According to DFT (r2SCAN), Sb substituting for Si in Nb4SiC2 (space group Cmcm) (1 in 6) has a ΔE_sub of 2.08 eV. At the DFT-PBEsol level, a niobium substitutional in epsilon-iron (1 of 36 replaced) (remark: doubtful: it relaxed to a cell whose proportions differ from the given one's by over 8%) shows a density of electronic states g(E) within roughly 0.4 eV on either side of the Fermi level of 1.263 states/eV per atom, a spin polarization ratio near the Fermi energy of -0.74 %, a cell spin magnetic moment of 0.287 μB and a maximum site-projected spin moment of 0.920 μB. At the PBEsol+DMFT level, Fe substituting for Cu in YZrCu4Si4 (space group P4/mmm) (25% Fe) shows a maximum long-time d-shell magnetic moment in the paramagnetic phase of 0.881 μB and an instantaneous d-shell moment (maximum over sites) of 1.814 μB. According to hybrid DFT (HSE06), the hexagonal FrYO2 (11-20) surface (space group P6_3/mmc) (8.9 Å thick layer) has an ionisation energy of 3.26 eV. According to hybrid DFT (HSE06), monoclinic TaRh (space group P2/m) has a computed electronic band gap of 0.00 eV. In experiments on TaRh (phase not stated), the band gap is 0 eV (a metal, no gap). At the N12 level, the neutral gallium vacancy in cubic Ca2AuGa (space group Fm-3m) (simulation box of 32 atoms) shows a density of electronic states g(E) within roughly 0.4 eV on either side of the Fermi level of 0.609 states/eV per atom. At the r²SCAN+rVV10 level, a neutral H interstitial in HfTa3C2 (space group P63/mmc) (48-atom cell) shows a density of electronic states g(E) within roughly 0.4 eV on either side of the Fermi level of 0.509 states/eV per atom. According to r²SCAN-L, a nickel substitutional in bcc gold (6.25% Ni doping) has a density of electronic states g(E) within roughly 0.4 eV on either side of the Fermi level of 0.415 states/eV per atom.